| compound | symmetry | case | theory | ΔE_sub [eV] |
|---|---|---|---|---|
| CaIrInGa2Al | #51 | sodium-for-calcium substitution (Na_{Ca}), 1 out of 4 | DFT (PBEsol) | 1.4 |